First-principles data

[rev-vdW-DF2] C6H6 on O-precovered Mo(321) (16.2 O/nm²), 1.11 nm² cell: net Bader charge on the adsorbate = 0.24 e, work function change on adsorption = -0.60 eV, highest harmonic wavenumber of the adsorbate = 3109 cm-1
[rev-vdW-DF2] atomic oxygen adsorbed on the Ru(10-15) surface with 1.8 preadsorbed acetylacetonate ligands per nm², 1.69 nm² cell, acac: acetylacetonate: net Bader charge on the adsorbate = -0.83 e, work function change on adsorption = 0.24 eV, highest harmonic wavenumber of the adsorbate = 552 cm-1
[rev-vdW-DF2] atomic H adsorbed on Ir(111) precovered with 3.7 N per nm², 1.61 nm² cell: net Bader charge on the adsorbate = -0.05 e, work function change on adsorption = 0.00 eV, highest harmonic wavenumber of the adsorbate = 2122 cm-1